Computed values

## W2VS5Te (space group No. 156)
PET-OMat-S (machine-learned potential) results
remark: doubtful: it includes the strain energy of another functional's geometry
heat of formation: -0.67 eV atom⁻¹

## intermetallic Pt5Al6 (space group No. 71)
GGA-PBEsol results
heat of formation: -0.94 eV atom⁻¹

## intermetallic Ru2Co2Ni5 (space group No. 12)
MACE-MPA-0 (machine-learned potential) results
heat of formation: 0.10 eV atom⁻¹

## Ni3GeTe2 (space group No. 194)
optB88-vdW results
remark: doubtful: it includes the strain energy of another functional's geometry
heat of formation: -0.12 eV atom⁻¹

## intermetallic MnNi6Hg (space group No. 123)
GGA-PBEsol results
heat of formation: 0.05 eV atom⁻¹

## AgInSe2 (space group Amm2)
PET-OMat-S (machine-learned potential) results
heat of formation: -0.36 eV atom⁻¹
expt.: AgInSe2 (I-42d): formation enthalpy = -241.8 kJ/mol

## intermetallic VIr4Co3 (space group No. 139)
r2SCAN meta-GGA results
remark: doubtful
heat of formation: -0.17 eV atom⁻¹

## intermetallic Y2MgAl (space group No. 123)
HSE06 hybrid DFT results
remark: doubtful: it includes the strain energy of another functional's geometry
heat of formation: -0.35 eV atom⁻¹